Computed values

The recoil ejection of Mo from the surface of initially clean Mo(110) with 4.8 Cl atoms added per nm² (out-of-plane outward kick to Mo, recoil energy 9.989 eV, surface bonds 10 Mo-Mo and 2 Mo-Cl, 1.82 Å below the highest atom, 0.84 nm² cell, T 0 K, one MD run) was studied in r²SCAN molecular dynamics, where its maximum restoring force on the Mo atom equals 6.06 eV/Å, its molybdenum height increase Δh at peak force equals 0.85 Å, its polar ejection angle θ as the Mo clears the surface equals 46 deg, its lateral kinetic energy of the Mo atom as it clears the surface equals 0.18 eV, its E_kin of the slab at the instant the ejected Mo clears the surface equals 1.66 eV and its largest slab-atom displacement at the moment the ejected Mo comes clear equals 1.36 Å.

Within r²SCAN molecular dynamics, the recoil ejection of Mo from the surface of monolayer MoS2 with an areal density of 1.4 nm⁻² of F substituted on the S sublattice (out-of-plane outward kick to Mo, recoil energy 17.59 eV, surface bonds 5 Mo-S and 1 Mo-F, 1.58 Å below the highest atom, 1.40 nm² cell, T 0 K, one MD run) is found to have a maximum restoring force on the Mo atom of 13.34 eV/Å, a molybdenum height increase Δh at peak force of 0.70 Å, a polar ejection angle θ as the Mo clears the surface of 30 deg, a lateral kinetic energy of the Mo atom as it clears the surface of 0.11 eV, an E_kin of the slab at the instant the ejected Mo clears the surface of 3.70 eV and a largest slab-atom displacement at the moment the ejected Mo comes clear of 0.73 Å.